Calculated properties

Within r²SCAN+rVV10, HfO$_{2}$ in the polar orthorhombic Pca2_1 phase (coherent with the (001) plane of the polar phase at -3% biaxial strain, in its own most stable orientation) is found to have a V/N$_{cation}$ of 32.63 Å³ and a mean in-plane stress (tensile positive) of -5.0 GPa.